Computed values

When w-boron nitride (-1.2% uniaxial strain along [1-100]) is calculated with BLYP, the calculated band gap is 5.60 eV. As measured, unstrained BN (hexagonal, P63/mmc) has a band gap of 6.4 eV (approximate).